Computed values

DFT-PBEsol predicts that trigonal ScAgNiGa (P-3m1, #164) has a formation energy of -0.43 eV/atom.
DFT-HSE06 predicts that ullmannite-type IrBiS (under uniaxial strain of -1.2% in the [001] direction) (remark: doubtful) has a hole conductivity effective mass (directional harmonic mean) of 0.361 mₑ.